DFT results

crystal; space group; case; functional; mean atomic volume [Å^3/atom]
ZrTi3Si8; Amm2; -0.75% [100] uniaxial strain; PET-MAD-S 1.6 (machine-learned potential); 14.7
Ti2V2Si3Ge; Pm; -2% uniaxial strain along [010]; PET-OMat-S (machine-learned potential); 14.3